Calculated properties

[PBEsol] TaNbInSi in P-3m1: ρ = 9.223 g/cc, average nearest-neighbor distance = 2.574 Å, length of lattice vector a = 3.518 Å, lattice parameter c = 14.01 Å, average distance from the Si site to its 6 nearest neighbors = 2.456 Å
[WC] SnHg3Se4 in I-42m, +1% [100] uniaxial strain (remark: doubtful: the gap is so narrow that the bands may be crossed or inverted): calculated band gap = 0.12 eV